InGeTe₃ (P3̄1m, No. 162) by r2SCAN+rVV10 -> volume 31.9 Å³/atom
Pr₂O₂(CO₃) (Fmm2, No. 42) by r2SCAN meta-GGA -> density 5.57 g/cm³, energy above competing phases 32 meV/atom
high-temperature clinoenstatite (MgSiO3) (C2/c) by Meep, on r2SCAN with the gap of HSE06 -> wire-grid extinction ratio at 193 nm 0.0 dB, wire-grid transmittance at 193 nm 97 %
Ag₂CdGeS₄ (I4̄, No. 82), (110) slab by r2SCAN meta-GGA -> surface energy 0.50 J/m2
BaAgO2 (P4/mmm) by phonons alone in r2SCAN, at 300 K -> mean free path of electrons at 300 K in r2SCAN, with any correction for spin-orbit coupling 10.7 nm, phonon-limited resistivity at 300 K in r2SCAN, with any correction for spin-orbit coupling 23.34 μΩ cm
copper magnesium aluminum oxide (CuMg₃₀AlO₃₂) (P4/mmm, No. 123) by r2SCAN meta-GGA -> lattice thermal conductivity in its best direction at 300 K by the Boltzmann equation in r2SCAN 21.62 W/(m K)
Ta₅W₂ intermetallic (R3̄m, No. 166) by the Boltzmann equation for a metal (r2SCAN, scaled by Ziman's formula, with PBEsol's spin-orbit correction) -> phonon-limited resistivity at 77 K by Ziman's formula in r2SCAN, with any correction for spin-orbit coupling 2.65 μΩ cm
lanthanum silver silicide (LaAg₄Si₂) (Cmmm, No. 65) by r2SCAN meta-GGA -> volume 19.1 Å³/atom